First-principles data

Crystal; Case; Functional; Remark; Reactant adsorption energy (negative if bound) [eV]; ΔE_rxn from isolated reactants to product [eV]; E(product) − E(separated reactants) at the best site found [eV]
α-cristobalite SiO2(101) with 4.9 NH2 per nm²; "etch step (*O)2SiF2 + HF(g) → (*O)SiF3 + *OH (HF breaking the Si-O back bond; once the site has reacted with 1 HF), supercell cross-section 1.63 nm²"; r²SCAN+rVV10; "not checked against measurements; the surface is metastable, as it has a lower form"; -0.66; -0.22; -0.50